Calculated properties

## YAG (Y3Al5O12) (space group Ia-3d), interstitial Ar
hybrid DFT (HSE06) results
remark: the guest may have taken a host atom's site; this charge state isn't settled
r_min(Ar–Al), charge state q = +3: 2.53 Å
r_min(Ar–Al), charge state q = +2: 2.50 Å